r²SCAN predicts that CrMoCN (11-20) (P-6m2) (thickness t = 4.2 Å) (remark: doubtful) has a surface energy of 2.99 J/m².

rigid-ion Morse (force field) gives Ti3SnO8 (R-3) (remark: doubtful: the cell and its end members may not have kept one structure) an energy of mixing from SnO2 and TiO2 in the Pa-3 structure of -17.53 meV/atom.

PET-OMat-S (machine-learned potential) gives In3Al2As2Sb3 (Imm2) an elastic Debye temperature of 234.6 K.

GGA-PBE gives neutral Vac_{C} (site 1 of 5) in TaSi4C5 (P3m1) (40-site supercell) a mean outward shift of the defect site's first shell of neighbours of -0.169 Å and a largest shift of a host atom of 0.195 Å.

PBE+D3 gives Cu2CdSnTeS3 (Cm) (remark: doubtful: it includes the strain energy of another functional's geometry) an energy of mixing from Cu2CdSnTe4 and Cu2CdSnS4 in the I-42m structure of 21.48 meV/atom.

GGA-PBEsol gives CrF2 (010) (P2_1/c) (thickness t = 6.9 Å) a largest spin moment on one atom of 3.056 μB.

WC gives HfTiN2 (P-3m1) (remark: doubtful: it includes the strain energy of another functional's geometry) a formation energy of -1.59 eV per atom.

GGA-PBE predicts that CaMg3O4 (Pm-3m) has a volume of 10.9 Å³ per atom.